Computed values

PuRhGa (P-62m) by DFT (r2SCAN) => mean Bader charge (Pu) 1.24 e, mean Bader charge (Rh) -1.21 e, mean Bader charge (Ga) -0.03 e